Ga$_2$Co$_2$ZnMn$_3$N$_2$ (Fmmm) by DFT (PBE) (remark: doubtful: the cell and its end members may not have kept one structure) -> alloy formation enthalpy from the P4/mmm parent compounds Mn$_2$CoGaN and Zn$_2$CoGaN 35.93 meV atom⁻¹